First-principles data

C in place of Si close to the boundary between the SiO2 film and the 4H-SiC(11-20) substrate, 4-fold C-coordinated site in 4H-SiC, 6.8 Å away from interface 1 | HSE06 (remark: one site in one model; shallow levels aren't counted) | stable charge across the gap of 4H-SiC 0.00 e